Simulation summary

Q: What does GGA-PBE give for La<sub>2</sub>AlAs<sub>3</sub> [No. 187] (under 1.5 GPa pressure)?
A: The N(E) within ~0.2 eV of E<sub>F</sub> is 0.449 states/eV per atom.

Q: What does SCAN give for B2 RuAl (under 4 GPa pressure)?
A: The N(E) within ~0.2 eV of E<sub>F</sub> is 0.718 states/eV per atom and the Fermi-surface average of v<sub>F</sub> is 6.128 10⁵ m/s.

Task: estimate the DFT-LDA result for TaNbCr<sub>2</sub>Al<sub>2</sub>C<sub>2</sub> [No. 156].
Answer: N(E) within ~0.2 eV of E<sub>F</sub> 0.522 states/eV per atom

Task: estimate the r²SCAN result for TiMoN2 [P-3m1] (on the lattice of WMoN2).
Answer: N(E) within ~0.2 eV of E<sub>F</sub> 0.254 states/eV per atom and Fermi-surface average of v<sub>F</sub> 3.836 10⁵ m/s

Q: What does GGA-PBE give for Cu2BiSb [P-6m2] (-3% biaxial strain in the (0001) plane)?
A: The N(E) within ~0.2 eV of E<sub>F</sub> is 0.410 states/eV per atom, the Fermi-surface average of v<sub>F</sub> is 8.318 10⁵ m/s and the E<sub>strained</sub> − E<sub>unstrained</sub> is 16.52 meV per atom.

Task: estimate the GGA-PBE result for Hf<sub>2</sub>ZrV [No. 44] (under biaxial strain of +0.5% in the (001) plane).
Answer: N(E) within ~0.2 eV of E<sub>F</sub> 1.391 states/eV per atom, Fermi-surface average of v<sub>F</sub> 2.227 10⁵ m/s, degree of spin polarisation around E<sub>F</sub> -34.47 %, largest on-site spin moment 1.510 Bohr magnetons, E<sub>strained</sub> − E<sub>unstrained</sub> 0.268 meV per atom and mean in-plane stress σ<sub>∥</sub> (positive = tensile) 0.386 GPa

Task: estimate the PBE+D3(BJ) result for CuSe [No. 129] (-2.25% strain along the [100] axis, no transverse cell relaxation).
Answer: N(E) within ~0.2 eV of E<sub>F</sub> 0.657 states/eV per atom, Fermi-surface average of v<sub>F</sub> 4.879 10⁵ m/s, E<sub>strained</sub> − E<sub>unstrained</sub> 2.747 meV per atom and uniaxial stress (tension positive) -1.922 GPa

Task: estimate the GGA-PBE result for HfTi<sub>3</sub>N<sub>4</sub> [No. 123] (under biaxial strain of -0.5% in the (001) plane).
Answer: N(E) within ~0.2 eV of E<sub>F</sub> 0.422 states/eV per atom, E<sub>strained</sub> − E<sub>unstrained</sub> 1.173 meV per atom and mean in-plane stress σ<sub>∥</sub> (positive = tensile) -3.269 GPa

Q: What does DFT-LDA give for tetragonal LaC<sub>2</sub> [No. 139]?
A: The N(E) within ~0.2 eV of E<sub>F</sub> is 0.325 states/eV per atom and the Fermi-surface average of v<sub>F</sub> is 7.587 10⁵ m/s.

Q: What does GGA-PBEsol give for TaSi [No. 65]?
A: The N(E) within ~0.2 eV of E<sub>F</sub> is 0.410 states/eV per atom and the Fermi-surface average of v<sub>F</sub> is 8.325 10⁵ m/s.

Q: What does TPSS give for GaPbO<sub>2</sub> [No. 194]?
A: The N(E) within ~0.2 eV of E<sub>F</sub> is 0.450 states/eV per atom.

Q: What does revTPSS give for sudburyite (PdSb) (under biaxial strain of +4.5% in the (10-10) plane)?
A: The N(E) within ~0.2 eV of E<sub>F</sub> is 0.471 states/eV per atom, the E<sub>strained</sub> − E<sub>unstrained</sub> is 27.45 meV per atom and the mean in-plane stress σ<sub>∥</sub> (positive = tensile) is 4.792 GPa.

Q: What does GGA-PBEsol give for CuZr [No. 63]?
A: The N(E) within ~0.2 eV of E<sub>F</sub> is 0.951 states/eV per atom, the Fermi-surface average of v<sub>F</sub> is 2.361 10⁵ m/s and the ΔE relative to Cm is 5.81 meV per atom.

Q: What does SCAN give for rocksalt VC [No. 225]?
A: The N(E) within ~0.2 eV of E<sub>F</sub> is 0.539 states/eV per atom and the Fermi-surface average of v<sub>F</sub> is 4.906 10⁵ m/s.

Task: estimate the BLYP result for CsMn<sub>2</sub>B<sub>2</sub> [No. 139] (fixed CsMn<sub>2</sub>P<sub>2</sub> cell).
Answer: N(E) within ~0.2 eV of E<sub>F</sub> 0.508 states/eV per atom, degree of spin polarisation around E<sub>F</sub> 11.75 % and largest on-site spin moment 1.956 Bohr magnetons

Task: estimate the GGA-PBE result for Pd<sub>5</sub>TlSe [No. 123] (fixed Pd<sub>5</sub>CaSe cell).
Answer: N(E) within ~0.2 eV of E<sub>F</sub> 0.469 states/eV per atom

Q: What does vdW-DF-cx give for cubic Laves phase NaPt<sub>2</sub> (remark: doubtful)?
A: The N(E) within ~0.2 eV of E<sub>F</sub> is 0.395 states/eV per atom.

Task: estimate the DFT-LDA result for Sn<sub>4</sub>C<sub>3</sub>Ge [No. 156].
Answer: N(E) within ~0.2 eV of E<sub>F</sub> 0.243 states/eV per atom

Task: estimate the GGA-PBE result for TiReTe<sub>4</sub> [No. 187].
Answer: N(E) within ~0.2 eV of E<sub>F</sub> 0.692 states/eV per atom

Q: What does revTPSS give for Hf<sub>3</sub>RuN<sub>4</sub> [No. 166]?
A: The N(E) within ~0.2 eV of E<sub>F</sub> is 0.233 states/eV per atom.

Task: estimate the r²SCAN result for NbSnSe2Te2 [P2/m] (-1.5% biaxial strain in the (001) plane).
Answer: N(E) within ~0.2 eV of E<sub>F</sub> 0.393 states/eV per atom

Q: What does GGA-PBEsol give for MoIrCoNi [No. 47]?
A: The N(E) within ~0.2 eV of E<sub>F</sub> is 1.090 states/eV per atom and the Fermi-surface average of v<sub>F</sub> is 2.377 10⁵ m/s.

Q: What does DFT-LDA give for hexagonal close-packed Os?
A: The N(E) within ~0.2 eV of E<sub>F</sub> is 0.569 states/eV per atom and the Fermi-surface average of v<sub>F</sub> is 8.084 10⁵ m/s.

Task: estimate the GGA-PBE result for LiAl<sub>7</sub> [No. 187].
Answer: N(E) within ~0.2 eV of E<sub>F</sub> 0.377 states/eV per atom